Calculated properties

Q: What does PBEsol ΔSCF on r2SCAN+rVV10 geometries give for a surface Al atom (bonded to 3 O, and to O of the adsorbate; 0.4 Å above the adsorbate-free surface's top heavy atom) beside reacted AlMe2(OiPr) (split into C4H10AlO (on Al and O) and CH3 (on Al)) on pristine (0001) facet of α-phase Al₂O₃ (coverage 0.73 × 10¹⁴ cm⁻²) (remark: its lab check passed, but had no case like this; its calibration, in a metal, may not carry over; other products may be lower)?
A: The Al 2p3/2 XPS peak position on a binding-energy scale zeroed at the adsorbate-free surface's vacuum level and calibrated with one measured line is 78.80 eV.